First-principles data

| Crystal | Space group | Case | Functional | Remark | Result | observed |
|---|---|---|---|---|---|---|
| Ce3CoC4 | P-1 | - | r2SCAN | the magnetic order is undecided | net magnetization 0.00 Bohr magnetons per atom | - |
| rhombohedral N2YZr | R-3m, no. 166 | - | isotropic Eliashberg theory in r²SCAN | - | isotropic Migdal–Eliashberg critical temperature 1.8 K | - |
| monoclinic BiInS3 | P21/m, no. 11 | - | r²SCAN+rVV10 | - | maximum directional lattice thermal conductivity at 300 K from the Boltzmann transport equation with r2SCAN 2.40 W m-1 K-1 | - |
| rhombohedral F6MgNi | R-3, no. 148 | - | r²SCAN+U+rVV10 | - | compression modulus 53 GPa | - |
| CoSbS | P213 | - | r2SCAN | - | ρ 7.12 g/cm3; ΔE vs. competing phases 21 meV per atom; atomization energy per atom 3.73 eV per atom | density 7.08 g/cm³ (ullmannite type, high-pressure modification, 298 K, X-ray density) |
| Zr5CuPb3 | P63/mcm | - | r2SCAN | - | cell volume per atom 21.9 Å^3/atom | - |
| K2Zn3S4 | Ibam | - | HSE06 with spin-orbit coupling where it matters, over all directions | - | CBM effective mass 0.28 mₑ | - |
| trigonal AlBiO6Te | P312, no. 149 | - | HSE06 | - | calculated bandgap 3.99 eV | - |
| monoclinic CoLa3Zn (001) surface | P21/m, no. 11 | - | r2SCAN | - | surface energy γ 0.63 J/m² | - |
| orthorhombic MoNi3 | Pmmn, no. 59 | - | PBEsol | - | compression modulus 260 GPa | - |
| La3Cu2Ge4 | P-62m | - | r2SCAN | - | net magnetization 0.10 Bohr magnetons per atom | - |
| tetragonal ordered Mg0.5Cd0.5SnP2 | I-4, no. 82 | - | Boltzmann equation in r²SCAN+rVV10 | - | Wigner coherence term as a fraction of the total lattice thermal conductivity at 300 K (r2SCAN, Boltzmann transport) 0.34 %; κL,max/κL,min (r2SCAN+vdW, 300 K) 1; minimum over directions of the lattice thermal conductivity (LTC) at 300 K using r²SCAN with a dispersion correction 14.45 W m-1 K-1; mean phonon Γ/ω (r2SCAN+vdW, 300 K) 0.6 %; BTE-calculated mean phonon thermal conductivity κph at 300 K using the r²SCAN functional 14.48 W m-1 K-1 | - |
| Sb4SeS2 | R-3m | - | r²SCAN+rVV10, with independent particles | - | film extinction coefficient at 193 nm 1.72; refractive index n of the film at 193 nm 0.96 | - |
| Mg3Si4O10(O2) | Cc | - | r²SCAN+rVV10 | - | compression modulus 71 GPa | - |
| orthorhombic CoPSe | Pbca, no. 61 | - | r²SCAN+rVV10 | - | r2SCAN-BTE κl ∥ a at 300 K 28.38 W m-1 K-1; BTE-calculated b-direction phonon thermal conductivity κph at 300 K in r2SCAN 28.91 W m-1 K-1; c-axis lattice thermal conductivity at 300 K from the Boltzmann transport equation with r2SCAN 22.11 W m-1 K-1; Λ50 at 300 K (phonon BTE, r2SCAN) 80.6 nm; isotope-pure κph at T = 300 K, averaged over directions (BTE, r2SCAN) 28.94 W m-1 K-1; 4ph scattering rate Γ_4ph normalised by the total rate for heat-carrying modes at 300 K (BTE with r2SCAN force constants) 2.5 % | - |
| hexagonal Cd4In2O7 | P63/mmc, no. 194 | - | r2SCAN | - | maximum zone-center phonon frequency without the nonanalytic correction 578 1/cm | - |
| cubic ordered CdTe0.25Se0.75 | P-43m, no. 215 | - | HSE06 | - | calculated Eg (direct) 1.40 eV | - |
| BaPd5Ge3 | Cmcm | - | r2SCAN | - | electrical resistivity due to phonon scattering at 300 K in the direction of highest conductivity, calculated with r²SCAN 34.71 uOhm cm | - |
| Y4PtTe | Pnma | (101) surface | r2SCAN | - | surface energy γ 0.86 J/m² | - |
| tetragonal O4Sn2Ti | P42/mbc, no. 135 | - | HSE06, with a core hole and no reference | - | average O 1s binding energy (HSE06, core hole) 528.45 eV | - |
| Ca2Pt3Sb4 | I4/mmm | - | r2SCAN | - | net magnetization 0.00 Bohr magnetons per atom | - |
| orthorhombic Cu2S3Si | Cmc21, no. 36 | - | r2SCAN | - | high-frequency dielectric constant ε∞ (r2SCAN) 7.82 | - |
| tetragonal FGdSe (001) surface | P4/nmm, no. 129 | - | r2SCAN | - | VBM depth below vacuum 6.52 eV | - |
| orthorhombic Al3Zr2 | Fdd2, no. 43 | - | r2SCAN | - | product λ⟨ω²⟩ of EPC constant and mean square phonon frequency in r2SCAN, with any SOC correction 186 meV²; logarithmic average phonon frequency ω_log in r2SCAN, including any spin-orbit correction 19.5 meV | - |